optB88-vdW//rev-vdW-DF2 gives breakdown of RuH2(PF3) already adsorbed on ruthenium (0001) into RuH2* and PF3* (remark: this method puts whole depositions too far uphill) a reaction energy (each species adsorbed separately) of -0.40 eV.